First-principles data

crystal & symmetry & system & functional & remark & electronic density of states at the Fermi energy, N(E$_F$) [states/(eV atom)] \\
\hline
W & Im-3m & free-standing 0.47 nm diameter [111] nanowire, 3 atoms per repeat & RPBE on rescaled r2SCAN geometries & functionals differ widely on its moments; a lower magnetic state may have been missed & 1.92 \\